First-principles data

When one impact of a neutral 14.3 eV Xe atom on bare (111) face of Pt (incident at 45° from the normal, on a line that passes 1.61 Å from Pt at the top and 0.84 Å from Pt at the top, slab at 0 K, depths below the host's highest atom, negative above it) is calculated with r2SCAN molecular dynamics (remark: one trajectory, not a mean), the net potential-energy increase ΔEp after 323.4 fs is 1.87 eV.
We ran transition-state theory on HSE06-D3(BJ)//r2SCAN+rVV10 on the reaction Ru(tmm)(CO)3 → Ru(tmm)(CO)2* + CO (Ru(tmm)(CO)3 = tricarbonyl(trimethylenemethane)ruthenium) at a full inhibitor layer of (dimethylamino)trimethylsilane (bound by SiMe3(NMe2) + H* → SiC3H9* + C2H7N; 2.0 per nm²), less one molecule per cell, on β-Si3N4(0001) with 6.0 OH/nm² and 6.0 NH/nm² (1.50 nm² cell, gas at 10 Pa) (remark: not checked against measurements; the slab has a lower form; with estimated vibrations) and found that its Arrhenius activation energy for desorption of the gaseous product at 250 °C is 0.12 eV and its log10 of the rate coefficient for desorption of the gaseous product in s⁻¹ at 250 °C is 12.3.
When an In atom (bonded to 5 O; 3.47 Å from the defect) at an O vacancy holding one H (charge +1; as H on metal; the missing O was bonded to 2 In and 2 Ga; nearest metals Ga at 1.9 Å, In at 2.2 Å, Ga at 2.6 Å, In at 2.8 Å and In at 3.5 Å) in amorphous InGaZnO4 generated with a cooling rate of 270 K/ps is calculated with r2SCAN meta-GGA (remark: not checked against measurements; a learned potential made the glass; without the cell's charged background, about 0.2 eV higher per unit of positive charge; with the core hole its sign may differ), the initial-state In 1s core-level binding energy shift relative to the In average in the defect-free film is 0.01 eV and the In 1s binding energy shift in the initial-state approximation, relative to the same atom without the defect is -0.10 eV.
When a C atom (bonded to 3 H and C; 1.8 Å above the adsorbate-free surface's top heavy atom) of intact adsorbed Hf(MeCp)2Me(OMe) on dried a-SiO2 with strained, exposed Si atoms and 1.4 free OH groups per nm² (coverage 0.69 per nm²) is calculated with r2SCAN+rVV10 (remark: one small patch, and a learned potential made the glass; the surface is metastable, as it has a lower form), the C–H bond length is 1.09 Å and the r(C-C) is 1.49 Å.
We ran optB88-vdW//rev-vdW-DF2 on the reaction Ru(C2H4)Cp(CO)2* → RuCp(CO)2* + C2H4* on Ru(10-15) (remark: the same calculation in rev-vdW-DF2 missed its lab check; the saddle is mainly another motion than the bond's breaking) and found that its activation energy from the adsorbed reactant is 0.03 eV.
We ran r2SCAN meta-GGA on O_i in alpha-Al2O3 (charge -2) (remark: such values missed their lab check) and found that its mean initial-state O 1s binding energy shift of 2 atoms at 1.1 Å from the defect centre, relative to the pristine crystal is -2.06 eV, its mean initial-state O 1s binding energy shift of 2 atoms at 2.6 Å from the defect centre, relative to the pristine crystal is -0.43 eV, its mean initial-state O 1s binding energy shift of 2 atoms at 2.7 Å from the defect centre, relative to the pristine crystal is -0.70 eV, its mean initial-state O 1s binding energy shift of 2 atoms at 2.9 Å from the defect centre, relative to the pristine crystal is -1.55 eV, its mean initial-state O 1s binding energy shift of 2 atoms at 3.1 Å from the defect centre, relative to the pristine crystal is -1.12 eV and its mean initial-state O 1s binding energy shift of 2 atoms at 5.1 Å from the defect centre, relative to the pristine crystal is -1.12 eV.
When AlF-covered Al-terminated Al3Ta(110) (1.4 nm² cell) is calculated with rev-vdW-DF2 (remark: lies above a mixture of thinner and denser layers in rev-vdW-DF2), the electron work function at a surface coverage of 2.2 nm⁻² is 4.50 eV, the Bader net charge per adsorbed species (mean) at 2.2/nm² is -0.15 e, the electron work function at a surface coverage of 4.3 nm⁻² is 5.09 eV and the Bader net charge per adsorbed species (mean) at 4.3/nm² is -0.09 e.
When an unsupported 4-cation-layer HfO2 (001) slab cleaved from the antipolar Pbca phase (indexed on a 10.0 × 5.2 × 5.0 Å cell, bare) is calculated with r2SCAN+rVV10 (remark: this method missed its lab check), the percent change in the distance between cation planes 1 and 2 with respect to the bulk (counting inward from each surface and averaging the two) is -9.8 % and the percent change in the distance between cation planes 2 and 3 with respect to the bulk (counting inward from each surface and averaging the two) is 3.4 %.
We ran r2SCAN+rVV10//rev-vdW-DF2 on the reaction Ti(N(CH3)2)3* → Ti(N(CH3)2)2* + N(CH3)2* on Al-terminated γ-TiAl(110) (remark: the same calculation in rev-vdW-DF2 missed its lab check; the energy of spin polarization is rev-vdW-DF2's; the program warned about an electronic state; the slab's lower magnetic state isn't used) and found that its activation energy from the adsorbed reactant is 1.14 eV.
When the recoil ejection of F from the surface of F-modified Si(100) (6.8 F atoms/nm² added to the clean p(2×2) buckled-dimer surface) (kick along the outward normal to the F atom, which has 1 F-Si bond to the surface and is outermost, 1.18 nm² cell at 0 K, one trajectory after a recoil of 6.918 eV) is calculated with r2SCAN molecular dynamics, the spin moment inside the atomic spheres of the fluorine at 6.73 fs is 0.00 μ_B, the spin moment inside the atomic spheres of the fluorine at 14.88 fs is 0.00 μ_B, the spin moment inside the atomic spheres of the fluorine at 25.39 fs is 0.36 μ_B, the spin moment inside the atomic spheres of the fluorine at 36.53 fs is 0.52 μ_B and the spin moment inside the atomic spheres of the fluorine at 53.01 fs is 0.56 μ_B.
When Lu/Ta co-doped tetragonal Hf0.5Zr0.5O2 (P42/nmc) with 6.25% Lu and 6.25% Ta on the cation sites (stress-free, one quasi-random Hf14Zr14Lu2Ta2O64 cell) is calculated with DFT-LDA (remark: not checked against measurements), the shortest edge length of the pseudo-cubic unit cell is 5.020 Å, the median of the three pseudocubic lattice parameters is 5.032 Å and the maximum pseudocubic lattice parameter is 5.102 Å.
When the gas-phase dissociative ionization e⁻ + AlBr3(thf) → AlBr3 + THF⁺ + 2 e⁻ (thf: tetrahydrofuran) is calculated with B2GP-PLYP-D3(BJ)//ωB97X-D3(BJ) (remark: not checked against measurements), the thermodynamic energy threshold E_thr at 0 K is 10.93 eV.